Calculated properties

MnF4 (I41/a), element: Li by r²SCAN+U -> mean binding energy of Li in the voids 5.24 eV per atom, mean voltage on filling with Li 5.24 V, swelling on filling with Li 9.0 %, Li atoms taken up per formula unit 0.25, energy above rivals once filled with Li 30 meV per atom
SrGdVO4 (I4mm), element: Li by r2SCAN -> mean binding energy of Li in the voids -0.19 eV per atom, mean voltage on filling with Li -0.19 V, swelling on filling with Li 20.7 %, energy above rivals once filled with Li 148 meV per atom